1. ZrVCN (P4/mmm), on the lattice of ZrNbCN: r2SCAN meta-GGA N(E) within ~0.2 eV of E$_{F}$ 0.443 states/eV per atom, avg. Fermi velocity v$_{F}$ 4.479 10⁵ m/s, spin polarization near the Fermi level 50.62 %